According to harmonic transition-state theory on optB88-vdW//rev-vdW-DF2, the reaction Rh(hfac)(CO)2* + O* → Rh(CO)2* + CF3C(O)2CHC(CF3)O* on Rh(111) (hfac: hexafluoroacetylacetonate) (remark: the same calculation in rev-vdW-DF2 missed its lab check on barriers; a ligand is bound by another atom than usual; the saddle is only one stage's, and another may be higher; DFT didn't follow the whole path) has a log10 of the backward rate constant in s⁻¹ (300 °C, per site at unit coverages) of 10.2. According to harmonic transition-state theory on RPBE//rev-vdW-DF2, the reaction SiH3CH3* → SiH2CH3* + H* on Si-terminated NbSi2(10-12) precovered with 7.8 CH3O per nm² (1.53 nm² cell) (remark: the surface itself rearranges; an adsorbed state may be short-lived; the layer rearranges into a higher form than its reference, and a lower one may exist; the barrier may be far too high, as the top wasn't joined to the reactant; no saddle, as the path falls straight to the products) has a log10 of the backward rate constant in s⁻¹ (300 °C, per site at unit coverages) of 7.5. At the harmonic transition-state theory on RPBE//rev-vdW-DF2 level, the reaction Ir(EtCp)(cod)* → Ir(cyclo[CCH2CH2CHCHCH2CH2CH])(EtCp)* + H* on Ir(100) (cod: 1,5-cyclooctadiene) (remark: an adsorbate's ring lies on the surface, and has nearly left its metal) shows a log10 of the backward rate constant in s⁻¹ (300 °C, per site at unit coverages) of -9.2.